DFT results

- Cs2PbSnI6 (space group P4/m, #83): PBE (remark: doubtful: it includes the strain energy of another functional's geometry) energy of formation -1.1 eV per atom
- NdFe3B4O12 (space group C2, #5): PBE+U energy of formation -2.6 eV per atom
- spinel cobalt gallate: PBE lattice constant a 8.448 Å, density 5.781 g/cm³, mean distance to the nearest neighbour 2.000 Å, shortest distance from Co to its first shell of neighbours 1.991 Å, longest distance from Co to its first shell of neighbours 1.991 Å [measured: a = 8.307 Å (partly inverse spinel, inversion parameter 0.45)]
- Ga3P2As (space group I-4m2): MACE-MPA-0+D3(BJ) (machine-learned potential) energy of formation -0.4 eV per atom
- NASICON-type RbSn2P3O12: PBEsol mean electron mass 0.53 electron masses
- CuCoAsO4 (space group Cmcm): r2SCAN largest spin moment on one atom 2.680 μB
- Ti2B (space group Fd-3m), on the lattice of Ti2C: PBEsol mean distance to the nearest neighbour 2.147 Å, mean distance from the B site to its 6 nearest neighbours 2.147 Å
- Bi3ScSe3Te3, isolated sheet: HSE06 calculated smallest direct gap 1.503 eV
- SnSi3 (space group P-4m2): revTPSS bulk modulus 75 GPa
- TiNbN2 (space group C2/m), +0.8% uniaxial strain along [100]: LDA volume 10 Å³ per atom
- ScGaAlInO6 (space group R3), -1.5% uniaxial strain along [0001]: SevenNet-0+D3(BJ) (machine-learned potential) lowest optical phonon at the zone centre (negative if imaginary) 147.8 cm⁻¹
- Janus SnSSe: PET-OMAD-S+D3(BJ) (machine-learned potential) volume 22 Å³ per atom
- ZnLa2P2Te (space group P-6m2, #187), biaxially strained by -0.75% in the (0001) plane: PET-MAD-S 1.6 (machine-learned potential) lowest optical phonon at the zone centre (negative if imaginary) 33.15 cm⁻¹
- Sn3SSe5 (space group P3m1, #156): LDA mean electron mass 0.26 electron masses
- GaBNP (space group P-6m2), +2.4% uniaxial strain along [11-20]: HSE06@PBE calculated smallest direct gap 1.004 eV
- CrMoO6 (space group P4/mmm, #123): PBE (remark: doubtful) largest spin moment on one atom 0.199 μB
- InGa2N3 (space group P3m1, #156): GFN1-xTB (tight binding) energy relative to the Cm order with 50% unlike pairs 22.69 meV/atom
- NaCl-type barium oxide: GW (G0W0@PBEsol) calculated band gap 3.2 eV [measured: band gap 3.8 eV]
- TaAl5 (space group P6322, #182): r2SCAN energy of formation -0.2 eV per atom
- PbGe4 (space group I-4m2, #119): MACE-MPA-0 (machine-learned potential) volume 27 Å³ per atom
- IrCo2Ni (space group P4/mmm, #123): PBE lattice constant a 2.597 Å, lattice constant c 7.089 Å, density 12.81 g/cm³, mean distance to the nearest neighbour 2.523 Å, shortest distance from Ir to its first shell of neighbours 2.597 Å, longest distance from Ir to its first shell of neighbours 2.607 Å
- TaSbO5 (space group Pm, #6): PBE energy of formation -2.0 eV per atom
- W3MoO12 (space group P4/mmm): HSE06@PBE calculated band gap 1.8 eV
- SnGe3Si8 (space group P3m1, #156), biaxially strained by +1.2% in the (0001) plane: MACE-MPA-0 (machine-learned potential) volume 23 Å³ per atom